Simulation summary

scheelite-type NaCeMo2O8 (I-4) by DFT-r2SCAN → ρ 4.93 g/cm^3, decomposition energy ΔE_d (compound minus competing phases) -41 meV per atom, atomization energy per atom 5.86 eV atom⁻¹